Simulation summary

## ZrTiSiGe [Pmm2]
DFT-PBE results
density of states within about 0.2 eV of the Fermi energy: 0.520 states/eV per atom
⟨v_F⟩: 3.671 10⁵ m/s

## monoclinic niobium platinum sulfide (NbPtS4) [P2/m], at p = 2 GPa
DFT-PBE results
density of states within about 0.2 eV of the Fermi energy: 0.626 states/eV per atom

## cubic intermetallic NiFe [Pm-3m]
WC results
density of states within about 0.2 eV of the Fermi energy: 1.606 states/eV per atom
⟨v_F⟩: 2.411 10⁵ m/s
degree of spin polarisation around E_F: -81.14 %
largest on-site spin moment: 2.739 Bohr magnetons
measured: Fe0.5Ni0.5 (alloy, Fm-3m): ordered moment 2.54 μB (single crystal, for Fe, 300 K, disordered, neutron scattering)

## cubic intermetallic Li3Ga [Fm-3m], uniaxially strained by +0.5% along [111]
rev-vdW-DF2 results
density of states within about 0.2 eV of the Fermi energy: 0.402 states/eV per atom
⟨v_F⟩: 8.038 10⁵ m/s

## rhombohedral thallium gold phosphide (TlAuP2) [R3m]
DFT (r2SCAN) results
density of states within about 0.2 eV of the Fermi energy: 0.583 states/eV per atom
⟨v_F⟩: 6.097 10⁵ m/s

## Sc6SnB2Sb [P4/mmm]
DFT-PBE results
density of states within about 0.2 eV of the Fermi energy: 0.355 states/eV per atom

## tetragonal TiGe2TaO6 [P4/mmm]
DFT-PBEsol results
density of states within about 0.2 eV of the Fermi energy: 0.314 states/eV per atom

## hexagonal Cd3Ag3AsP2 [P-6]
DFT-PBE results
density of states within about 0.2 eV of the Fermi energy: 0.308 states/eV per atom